DFT results

Task: estimate the DFT (PBEsol) result for neutral Sn on the Ge site (site 3 of 3) in Sn<sub>2</sub>Si<sub>3</sub>Ge<sub>5</sub> (Cm, #8) (30-atom supercell).
Answer: average nearest-neighbor outward relaxation at the defect site 0.135 Å and greatest distance moved by any host atom 0.144 Å